According to r2SCAN meta-GGA, an O atom (bonded to 2 In, 1 Ga and 1 Zn; to 1 In, 1 Ga and 1 Zn without the defect; 2.78 Å from the defect) at an O vacancy holding two H (charge 0; as two H on metals; the missing O was bonded to 3 In and 1 Zn; nearest metals In at 2.1 Å, In at 2.3 Å, Zn at 2.3 Å, In at 2.4 Å and Zn at 2.9 Å) in a-InGaZnO4 (remark: not checked against measurements; a learned potential made the glass; includes a lasting rearrangement of the glass; with the core hole its sign may differ) has an initial-state O 1s core-level binding energy shift relative to the O average in the defect-free film of -0.11 eV and a defect-induced initial-state shift in the O 1s binding energy of the same atom of -0.16 eV.